First-principles data

With r²SCAN + harmonic transition-state theory, we obtain for V_O near the a-Al2O3/a-InGaZnO4 interface (1.4 Å into the amorphous Al2O3 from interface 2, total charge +2, reaction: H in the O vacancy + H on a nearby anion → the vacancy + H2) (remark: one path at one site in one model; the start differs between HSE06 and r2SCAN; only H's modes are counted, with one too many at the saddle; no tunnelling; not checked against measurements) a hydrogen/deuterium rate ratio of the forward reaction at 125 °C of 1.7 and a hydrogen/deuterium rate ratio of the forward reaction at 400 °C of 1.2.
With DFT-LDA, we obtain for a stack of α-In2Se3 (fourfold side down), α-In2Se3 (fourfold side up) and α-In2Se3 (fourfold side down) (bottom to top) in AbBcA CbAaC BcCaB stacking (sites lettered from the bottom, anions in capitals) (remark: not checked against measurements; the LDA lacks long-range dispersion) an interlayer binding energy per van der Waals gap of 10.78 meV/Å².